DFT results

[PBE] orthorhombic ordered WGe0.5Si0.5O4 (Pmmm, no. 47), shear strain of +6.75% between the [001] and [100] directions: mean distance to the closest neighbouring atom = 1.888 Å, shortest O–X distance (X in the first shell) = 1.831 Å, distance from O to its farthest first-shell neighbor = 2.035 Å